Computed values

1. orthorhombic ordered W0.5Mo0.5O3 (space group Pmm2, #25), +1.12% [010]/[100] shear strain: SevenNet-l3i5 (machine-learned potential) energy relative to the unstrained cell 0.335 meV/atom, shear stress 0.659 GPa
2. monoclinic AsAl2BN4 (space group Pm, #6), -0.75% equibiaxial strain in (001): PET-OMat-S (machine-learned potential) energy relative to the unstrained cell 1.398 meV/atom, mean in-plane stress, positive in tension -3.043 GPa
3. tetragonal ordered Cd0.5Hg0.5Se (space group P-4m2, #115), -1% equibiaxial strain in (001): Stillinger-Weber (force field) energy relative to the unstrained cell 1.372 meV/atom, mean in-plane stress, positive in tension -0.795 GPa
4. monoclinic TiMo3N4 (space group P2/m, #10), (100) in-plane biaxial strain of -2.4%, no out-of-plane cell relaxation: MACE-MPA-0 (machine-learned potential) energy relative to the unstrained cell 35.31 meV/atom, mean in-plane stress, positive in tension -25.68 GPa